First-principles data

Y3ScRh in C2/m | r²SCAN | worst-axis resistivity scaling figure of merit ρ_0 × λ 36.3 ×10⁻¹⁶ Ω m² | transport spin polarization 7 %
AcAlIO6 in No. 149 | r²SCAN | worst-axis resistivity scaling figure of merit ρ_0 × λ 289 ×10⁻¹⁶ Ω m² | transport spin polarization -66 %
La2Ir5Ge3 in Ibam | r²SCAN | worst-axis resistivity scaling figure of merit ρ_0 × λ 39.6 ×10⁻¹⁶ Ω m²
europium gold arsenide EuAuAs in No. 194 | r²SCAN | worst-axis resistivity scaling figure of merit ρ_0 × λ 306 ×10⁻¹⁶ Ω m² | transport spin polarization 13 %
Zr6CuZn5 in Immm | r²SCAN | worst-axis resistivity scaling figure of merit ρ_0 × λ 24.2 ×10⁻¹⁶ Ω m²
Ni2IrPd in Pmmm | r²SCAN | worst-axis resistivity scaling figure of merit ρ_0 × λ 14.4 ×10⁻¹⁶ Ω m²
CoNi6Al in P4/mmm | r²SCAN | worst-axis resistivity scaling figure of merit ρ_0 × λ 14.1 ×10⁻¹⁶ Ω m² | transport spin polarization 45 %
Ca-Ag-Zn compound Ca3AgZn in No. 11 | r²SCAN | worst-axis resistivity scaling figure of merit ρ_0 × λ 27.3 ×10⁻¹⁶ Ω m²